{"formula": "Zr₂SiGeO₈", "sg": "I4̄", "xc": "HSE06@PBE", "calculated lowest direct band-gap energy E_dir [eV]": 6.359}
{"formula": "Ru₂FeSn", "sg": "Fm3̄m", "case": "-2.4% equibiaxial strain in (001)", "experimental value": "unstrained Ru2FeSn (Heusler, Fm-3m): saturation moment per atom 0.825 μB (77 K, in a field of 7 kOe)", "xc": "LDA", "magnetization M [μB per atom]": 0.94}
{"formula": "MgZnO₂", "sg": "Cm", "xc": "LDA", "cell volume per atom [Å³/atom]": 11.6}
{"formula": "BaZrNi10", "sg": "P6/mmm", "xc": "PBEsol", "magnetization M [μB per atom]": 0.26}
{"formula": "Fe3Co2Ni", "sg": "P2/m", "xc": "MEAM (force field)", "remark": "without LO-TO splitting", "maximum zone-center phonon frequency (no LO-TO splitting) [cm⁻¹]": 304}
{"formula": "Sn5C4Ge", "sg": "P3m1", "xc": "PBEsol", "cell volume per atom [Å³/atom]": 18.3}
{"formula": "YGaAl2N4", "sg": "C2/m", "case": "-0.5% uniaxial strain along [100]", "xc": "PBEsol", "cell volume per atom [Å³/atom]": 10.1}
{"formula": "CuAu-I-type Ga₂AsSb", "xc": "PBEsol", "remark": "doubtful", "Hill-averaged shear modulus GH [GPa]": 32.11, "Young's modulus (Voigt–Reuss–Hill average) [GPa]": 81.59, "C11 [GPa]": 102.0, "C12 [GPa]": 32.83, "C13 [GPa]": 42.28, "C33 [GPa]": 94.18}
{"formula": "magnesium silicon nitride", "sg": "R3m", "case": "+3% equibiaxial strain in (0001)", "xc": "PET-OMat-S+D3(BJ) (machine-learned potential)", "strain energy Es [meV/atom]": 22.30, "mean in-plane stress (negative in compression) [GPa]": 10.38}
{"formula": "VFeCoGe", "sg": "F-43m", "case": "-2.25% uniaxial strain along [111], other dimensions held", "xc": "LDA", "density of states within about 0.2 eV of the Fermi energy [states/eV per atom]": 0.529, "mean carrier speed at the Fermi energy [10⁵ m/s]": 1.920, "spin polarization near the Fermi level [%]": 77.32, "maximum site-projected spin moment [Bohr magnetons]": 1.017}
{"formula": "ReMoO₆", "sg": "Cmmm", "xc": "PET-MAD-S 1.6 (machine-learned potential)", "cell volume per atom [Å³/atom]": 14.6}
{"formula": "NaLaHf₂O₆", "sg": "P4/mmm", "xc": "PBEsol", "crystallographic density Dx [g/cm^3]": 7.612, "⟨dNN⟩ [Å]": 2.188, "lattice parameter a [Å]": 4.040, "cell length c [Å]": 8.219, "average Hf-site bond length (6 nearest neighbors) [Å]": 2.045}
{"formula": "Sr₂AgInO₄", "sg": "P4/mmm", "xc": "PBE", "E_f [eV per atom]": -1.78}
{"formula": "Pb₂NbTiO₆", "sg": "P4/mmm", "case": "under biaxial strain of +3.6% in the (110) plane, other dimensions fixed", "xc": "LDA", "remark": "doubtful", "strain energy Es [meV/atom]": 39.52}
{"formula": "TiNbO4", "sg": "Cmmm", "xc": "MS2", "density of states within about 0.2 eV of the Fermi energy [states/eV per atom]": 0.543}
{"formula": "TiCo₃Al₂", "sg": "P3̄m1", "xc": "PBE", "density of states within about 0.2 eV of the Fermi energy [states/eV per atom]": 0.562, "spin polarization near the Fermi level [%]": 65.48, "maximum site-projected spin moment [Bohr magnetons]": 0.415}